Simulation summary

We ran PBE on La2MnZn4Pb in Cmcm and found that its formation enthalpy is -0.29 eV atom⁻¹.

We ran PBE+D3(BJ) on Li2PbGeS4 in I-4 and found that its formation enthalpy is -0.83 eV atom⁻¹.

When MgPbO₂ in P4mm, tetragonal is calculated with rev-vdW-DF2, the formation enthalpy is -1.85 eV atom⁻¹.

We ran r2SCAN on MgCu2-type SrAl₂ and found that its formation enthalpy is -0.29 eV atom⁻¹.

When La₂CoIn₈ in P4/mmm, tetragonal is calculated with AM05 (remark: doubtful: it includes the strain energy of another functional's geometry), the formation enthalpy is -0.39 eV atom⁻¹.

We ran PBE on CuSnZn₂O₄ in C2/m, monoclinic and found that its formation enthalpy is -1.06 eV atom⁻¹.

We ran PET-OMat-S (machine-learned potential) on In₆N₅P in P3m1, trigonal and found that its formation enthalpy is 0.07 eV atom⁻¹.

We ran PBE+D3(BJ) on SrInSn in Pnma, orthorhombic and found that its formation enthalpy is -0.55 eV atom⁻¹.

When Sc2InBN4 in Cmmm is calculated with SevenNet-l3i5 (machine-learned potential), the formation enthalpy is -0.48 eV atom⁻¹.

When rock-salt ZrC in Fm-3m, cubic is calculated with r2SCAN (remark: doubtful: it includes the strain energy of another functional's geometry), the formation enthalpy is -1.07 eV atom⁻¹. In experiments on ZrC (Fm-3m), the formation enthalpy is -47.8 kcal/mol.

When Mg₄As₂O₉ in P-3c1, trigonal (P-3c1 site ordering, fraction of unlike pairs = 50%) is calculated with r2SCAN (remark: doubtful: it includes the strain energy of another functional's geometry), the formation enthalpy is -2.26 eV atom⁻¹.

We ran PBE on ZrSi₂O₆ in C2/c, monoclinic and found that its formation enthalpy is -3.00 eV atom⁻¹.

We ran PBE+U on Eu₃Ni₆Si₂ in Im-3m, cubic and found that its formation enthalpy is -0.32 eV atom⁻¹.

We ran PBE on ZrPdSi₂ in Pmc2₁, orthorhombic (remark: doubtful: it includes the strain energy of another functional's geometry) and found that its formation enthalpy is -0.54 eV atom⁻¹.

We ran MACE-MPA-0 (machine-learned potential) on TaTi2Co8Ni in Pmm2 and found that its formation enthalpy is -0.28 eV atom⁻¹.

We ran PET-OMAD-S+D3(BJ) (machine-learned potential) on In₃GaTe₄ in P3m1, trigonal and found that its formation enthalpy is -0.21 eV atom⁻¹.